Simulation summary

With PBEsol, we obtain for 6-atom Zn nucleus on a Rh(111) substrate (lowest heaped or upright form) a shortest Zn-Zn distance in the cluster of 2.47 angstrom, a shortest distance to a surface Rh atom of 2.49 angstrom, a net atomic charge summed over the cluster, Bader method of 1.24 e, a net spin magnetisation of the cluster by Hirshfeld partitioning of 0.0 μ_B and a binding energy of the cluster to the surface, relative to the free cluster in the same frozen geometry (positive if bound) of 10.62 eV.